DFT results

| Crystal | Symmetry | Theory | Mean distance from the Cd site to its 10 nearest neighbours [Å] |
|---|---|---|---|
| monoclinic Zr4Cd | C2/m, No. 12 | r²SCAN | 3.118 |